Simulation summary

freestanding (100)-oriented tetragonal Hf0.5Zr0.5O2 (P42/nmc) thin film with a thickness of 7 cation layers, bare slab with cations ordered in alternating Hf and Zr planes, Miller indices for a 3.6 × 3.6 × 5.2 Å cell
functional: r2SCAN+rVV10
remark: not checked against measurements; it may have no barrier to the lower form; only metastable
mean bond distance from surface O to its 2 nearest-neighbor cations: 2.05 Å
mean net Bader charge of surface O coordinated to 2 metal atoms: -1.25 e